Computed values

Q: What does MACE-MPA-0 (machine-learned potential) give for Ni3PdAl4 (space group R3)?
A: The mixing enthalpy with respect to P213 PdAl and P213 NiAl is 27.81 meV per atom.

Task: estimate the HISS result for a (1 1 0)-oriented Co4Ga3Al surface (space group P4/mmm) (slab thickness = 8.0 Å).
Answer: theoretical VBM–CBM gap 0.00 eV

Q: What does r²SCAN give for Zn substituting for Fe in CrFePt6 (space group P4/mmm) (1 in every 4 substituted)?
A: The cell parameter a is 3.897 Å, the cell parameter along the c axis is 7.791 Å, the doped-site bond distance d_avg, averaged over the 12 nearest neighbours is 2.764 Å and the change in average atomic volume is -0.047 %.

Task: estimate the HSE result for a (11-20)-oriented Zr4SnPN2 surface (space group P-6m2) (slab thickness = 5.0 Å).
Answer: work function Φ 3.38 eV

Q: What does GGA-PBEsol give for a (110)-cut slab of Pd8Te (ca. 12 Å thick)?
A: The cell parameter a is 3.990 Å, the cell parameter along the b axis is 11.70 Å, the average nearest-neighbour interatomic distance is 2.710 Å and the z_max − z_min of the atomic positions is 9.728 Å.

Q: What does vdW-DF-cx give for a (1 1 0)-oriented Y4N2STe2 surface (space group C2/m) (slab thickness = 11.1 Å)?
A: The electron affinity is 3.13 eV.

Q: What does SCAN+rVV10 give for Ba2MgAu (space group R3m) (remark: doubtful: it includes the strain energy of another functional's geometry)?
A: The formation enthalpy is -0.50 eV/atom.

Q: What does GGA-PBEsol give for AlGaGe4Sb2 (space group I-4)?
A: The bulk elastic modulus is 56 GPa.

Task: estimate the GGA-PBEsol result for neutral H at an interstitial site in CuAsO4 (space group I-4) (vs. pure elements, 24 atoms/cell).
Answer: E_f -1.61 eV

Q: What does r²SCAN give for a neutral Ca monovacancy (site 3 of 3) in SrCa5Zn6 (space group C2/m) (36-atom supercell)?
A: The mean radial shift ⟨Δr⟩ of the defect's first neighbours (negative if inward) is -0.780 Å and the largest host-atom relaxation distance is 0.976 Å.

Q: What does HSE give for Ga2PSb (space group Pmc21)?
A: The bulk elastic modulus is 67 GPa.

Task: estimate the r²SCAN result for Ge substituting for Ta in wolframite InTaO4 (space group P2/c) (1 in 4).
Answer: total spin magnetic moment of the cell 1 μ_B and highest spin magnetic moment among all atomic sites 0.339 μ_B

Q: What does LDA give for a (11-20)-oriented InSnSb surface (space group P3m1) (slab thickness = 8.6 Å) (remark: doubtful: it includes the strain energy of another functional's geometry)?
A: The E_surf is 0.54 J/m2.

Task: estimate the LDA result for a (1 0 0)-oriented GeSc2Te4 surface (space group I-4m2) (slab thickness = 8.7 Å).
Answer: ionization potential 5.00 eV

Task: estimate the HSE result for Ag6Al (space group C2/m) (remark: doubtful: it includes the strain energy of another functional's geometry).
Answer: formation enthalpy -0.03 eV/atom

Q: What does r²SCAN give for the (010) surface of HfNb2MoC4 (space group C2/m) (7.9 Å film)?
A: The average nearest-neighbour interatomic distance is 2.115 Å, the height difference between the highest and lowest nuclei in the film is 6.371 Å and the shortest interatomic distance is 2.016 Å.